Simulation summary

Y4IrTe2Se (space group P2/m, No. 10), (001) facet, terminated by a half layer of Te over 2 Y by r²SCAN+rVV10 => mean specific surface energy 1.05 J/m^2, isotropic part of the mean tensile surface stress 0.3 N/m
BaY2O4 (space group Fd-3m, No. 227), (100) facet, terminated by a half layer of Ba over 2 O by r²SCAN => mean specific surface energy 1.03 J/m^2, offset of occupied surface levels above the VB edge 0.59 eV, offset of the empty surface band minimum below the bulk CBM 0.92 eV, isotropic part of the mean tensile surface stress 0.5 N/m